Q: What does HSE06-D3(BJ)//r2SCAN+rVV10 give for a neutral Sc atom on Ga's site in H-covered GaN(0001) surface (75% H coverage of the top-layer atoms, lateral cell area 1.05 nm²) (remark: r2SCAN+rVV10 missed its lab check)?
A: The segregation energy from the fifth atomic layer to the top atomic layer (a covered site) (negative if favourable) is 0.86 eV, the segregation energy from the fifth atomic layer to the top atomic layer (a threefold site) (negative if favourable) is -0.22 eV and the ΔE_seg from the 5th to the 3rd atomic layer (negative favours segregation) is 0.07 eV.

Q: What does RPBE//r2SCAN+rVV10 give for a neutral B atom on Ga's site in H-covered GaN(0001) (H on three top atoms in four, 1.05 nm² cell) (remark: r2SCAN+rVV10 missed its lab check)?
A: The segregation energy from the fifth atomic layer to the top atomic layer (a covered site) (negative if favourable) is -0.51 eV, the segregation energy from the fifth atomic layer to the top atomic layer (a threefold site) (negative if favourable) is -1.10 eV and the ΔE_seg from the 5th to the 3rd atomic layer (negative favours segregation) is -0.22 eV.

Q: What does RPBE//r2SCAN+rVV10 give for a neutral Ge atom on Ga's site in H-covered GaN(0001)-2×2 with N adatoms (1.05 nm² cell) (remark: r2SCAN+rVV10 missed its lab check; the polar slab has an unscreened field)?
A: The segregation energy from the fifth atomic layer to the top atomic layer (a covered site) (negative if favourable) is -0.43 eV, the segregation energy from the fifth atomic layer to the top atomic layer (a site that bears an adatom) (negative if favourable) is -0.22 eV and the ΔE_seg from the 5th to the 3rd atomic layer (negative favours segregation) is -0.20 eV.

Q: What does RPBE//r2SCAN+rVV10 give for a neutral Al atom on Ga's site in H-covered 2×2 GaN(0001) with adsorbed N adatoms (A = 1.05 nm² per surface cell) (remark: r2SCAN+rVV10 missed its lab check)?
A: The segregation energy from the fifth atomic layer to the top atomic layer (a covered site) (negative if favourable) is 0.42 eV, the segregation energy from the fifth atomic layer to the top atomic layer (a site that bears an adatom) (negative if favourable) is 0.24 eV and the ΔE_seg from the 5th to the 3rd atomic layer (negative favours segregation) is -0.02 eV.

Q: What does HSE06-D3(BJ)//r2SCAN+rVV10 give for a neutral Zn atom on Ga's site in H-covered GaN(0001) (H on three top atoms in four, 1.05 nm² cell) (remark: r2SCAN+rVV10 missed its lab check; the polar slab has an unscreened field)?
A: The segregation energy from the fifth atomic layer to the top atomic layer (a covered site) (negative if favourable) is -0.43 eV and the segregation energy from the fifth atomic layer to the top atomic layer (a threefold site) (negative if favourable) is -0.59 eV.